Calculated properties

## wurtzite AlN, (O_{N}–O_{N}) defect complex, charge +1, spin 1/2, about Cs symmetry, nucleus: Al with 3 N at 1.88 to 1.91 Å and 1 O at 1.98 Å, 2.96 Å from the atom with the most spin, mean of 2 alike
DD-PBE0 on HSE06 geometries results
remark: this charge is never the stable one
quadrupole coupling eQVzz/h of ²⁷Al: 10.7 MHz
net spin on the atom (in its Voronoi cell): 0.108 electrons

## α-Al2O3 [R-3c, #167], (Zn_{Al}–H_{i}) defect complex, charge +2, spin 1, about C1 symmetry, nucleus: Al with 6 O at 1.82 to 2.00 Å, 3.25 Å from the atom with the most spin
HSE06 results
quadrupole coupling eQVzz/h of ²⁷Al: -2.55 MHz
field-gradient asymmetry η: 0.35
net spin on the atom (in its Voronoi cell): -0.009 electrons
net s spin on the atom (in its PAW sphere): -0.003 electrons
net p spin on the atom (in its PAW sphere): -0.005 electrons
net d spin on the atom (in its PAW sphere): -0.002 electrons